Calculated properties

Q: What does DFT (r2SCAN) give for NaNi6In13 (I-4m2, tetragonal)?
A: The magnetic moment is 0.0 μ_B/atom.

Q: What does DFT (r2SCAN) give for Ti17Ru25Rh6Ge16 (I-43m, cubic) (remark: the magnetic order is undecided)?
A: The magnetic moment is 0.0 μ_B/atom.

Task: estimate the hybrid DFT (HSE06) result for ZnSiO3 (Cmme, orthorhombic).
Answer: magnetic moment 0.0 μ_B/atom

Q: What does DFT (r2SCAN) give for NiIr3 (P63/mmc)?
A: The magnetic moment is 0.7 μ_B/atom.

Q: What does DFT (r2SCAN) give for antiperovskite Na3OCl?
A: The magnetic moment is 0.0 μ_B/atom.

Task: estimate the hybrid DFT (HSE06) result for LaCu12Zn5AlGe5Se24 (C2, monoclinic).
Answer: magnetic moment 0.0 μ_B/atom

Q: What does r2SCAN+rVV10 give for Ga2Al4O8(O2) (Pnnm)?
A: The magnetic moment is 0.0 μ_B/atom.

Q: What does r2SCAN+rVV10 give for RaLa24As23 (I422, tetragonal)?
A: The magnetic moment is 0.0 μ_B/atom.

Task: estimate the r2SCAN+rVV10 result for BiZn3O3F5 (P21/m, monoclinic).
Answer: magnetic moment 0.0 μ_B/atom

Task: estimate the DFT (r2SCAN) result for Sc4C2SbF2 (P63/mmc, hexagonal).
Answer: magnetic moment 0.0 μ_B/atom

Task: estimate the r2SCAN+U+rVV10 result for YWMoO6 (Pna21).
Answer: magnetic moment 0.0 μ_B/atom

Task: estimate the DFT (r2SCAN) result for LiBeGaAs2 (P-4m2, tetragonal).
Answer: magnetic moment 0.0 μ_B/atom

Task: estimate the hybrid DFT (HSE06) result for AgBi2SbO4(TeO3)2 (P-1, triclinic).
Answer: magnetic moment 0.0 μ_B/atom

Task: estimate the r2SCANh result for TlSb31O48 (P1, triclinic).
Answer: magnetic moment 0.0 μ_B/atom

Q: What does r2SCANh give for AgSc31Se32S16 (P1)?
A: The magnetic moment is 0.0 μ_B/atom.

Q: What does r2SCAN+U+rVV10 give for Li2Ni5O6 (P-3m1) (remark: the magnetic order is undecided)?
A: The magnetic moment is 0.0 μ_B/atom.

Task: estimate the DFT (r2SCAN) result for Rb2Sc6Se9 (P-31m, trigonal).
Answer: magnetic moment 0.0 μ_B/atom

Q: What does r2SCAN+U+rVV10 give for VS2 (P1, triclinic) (remark: the magnetic order is undecided)?
A: The magnetic moment is 0.3 μ_B/atom.

Task: estimate the hybrid DFT (HSE06) result for CuMg4O5 (Pnnm, orthorhombic).
Answer: magnetic moment 0.0 μ_B/atom

Q: What does DFT (r2SCAN) give for Zr5Cd2PbB8 (P3m1, trigonal)?
A: The magnetic moment is 0.0 μ_B/atom.

Task: estimate the DFT (r2SCAN) result for Y6Ge4SiTe (Cmcm).
Answer: magnetic moment 0.0 μ_B/atom

Q: What does DFT (r2SCAN) give for NaSr5GeSe5 (Pm, monoclinic)?
A: The magnetic moment is 0.0 μ_B/atom.

Task: estimate the r2SCAN+rVV10 result for Cs2MgS3 (P21/c).
Answer: magnetic moment 0.0 μ_B/atom

Task: estimate the DFT (r2SCAN) result for Pt2ZnGa (P4/mmm).
Answer: magnetic moment 0.0 μ_B/atom